Simulation summary

PW91 gives the (0 0 1) surface of hafnium tungsten oxide HfWO₄ in P2₁, No. 4 (slab thickness = 10.3 Å) a workfunction of 2.55 eV.